First-principles data

Task: estimate the r²SCAN+rVV10 result for FrPbBi (Imm2).
Answer: electron DOS effective mass 1.4 m0, conduction-band effective DOS at 300 K 4.2e+19 cm⁻³, energy of the next conduction band above the lowest one 0.24 eV, effective mass (holes) 0.53 m0, hole density-of-states effective mass 2.8 m0 and effective density of states in the valence band at 300 K 1.2e+20 cm⁻³

Q: What does r²SCAN give for Ta$_{3}$W$_{2}$Ir (P4/mmm)?
A: The lightness (L*) is 82, the colour parameter a* is -2, the CIE 1976 b* coordinate is 6 and the chroma in the CIE L*a*b* colour space is 6.